First-principles data

ordered Sn0.1Ge0.9 [I-4] was studied in r²SCAN, where its volume equals 23.9 Å³ per atom.